{"formula": "LaMg4Al2", "sg": "P42/mnm", "case": "(221) surface", "xc": "r²SCAN", "work function Φ [eV]": 3.64}
{"formula": "tetragonal Ni6InSi(111) surface", "sg": "P4/mmm", "xc": "r²SCAN", "work function Φ [eV]": 4.53}
{"formula": "hexagonal Co3Ni(10-10) surface", "sg": "P6_3/mmc", "xc": "r²SCAN", "work function Φ [eV]": 4.76}
{"formula": "rhombohedral Y2Zn2Te(01-18) surface", "sg": "R-3m", "xc": "r²SCAN", "work function Φ [eV]": 3.85}
{"formula": "orthorhombic Cu4Au3Al(011) surface", "sg": "Immm", "xc": "r²SCAN", "work function Φ [eV]": 4.64}
{"formula": "tetragonal NiAu(001) surface", "sg": "P4/nmm", "xc": "r²SCAN", "work function Φ [eV]": 4.94}
{"formula": "Ca3Ag2Al7", "sg": "R-3m", "case": "(01-15) surface", "xc": "r²SCAN", "work function Φ [eV]": 3.52}
{"formula": "TiP-type HfP(10-10) surface", "xc": "r²SCAN", "work function Φ [eV]": 4.06}
{"formula": "Fe2NiB", "sg": "Pnma", "case": "(031) surface", "xc": "r²SCAN", "work function Φ [eV]": 4.84}
{"formula": "rhombohedral Mo3S4(21-31) surface", "sg": "R-3", "xc": "r²SCAN", "work function Φ [eV]": 5.28}
{"formula": "tetragonal Lu2Cu2Sn(201) surface", "sg": "P4/mbm", "xc": "r²SCAN", "work function Φ [eV]": 3.73}
{"formula": "hexagonal PrPd3Zn2(11-21) surface", "sg": "P6/mmm", "xc": "r²SCAN", "work function Φ [eV]": 3.96}
{"formula": "Pt2CuIn", "sg": "P4/mmm", "case": "(221) surface", "xc": "r²SCAN", "work function Φ [eV]": 4.54}
{"formula": "orthorhombic Dy2Ni2Cu(001) surface", "sg": "Immm", "case": "spin polarisation off", "xc": "r²SCAN", "work function Φ [eV]": 2.75}
{"formula": "orthorhombic Ti3TaN2(112) surface", "sg": "Cmcm", "xc": "r²SCAN", "work function Φ [eV]": 3.22}
{"formula": "WC-type HfS(0001) surface", "xc": "r2SCAN+rVV10", "work function Φ [eV]": 5.09}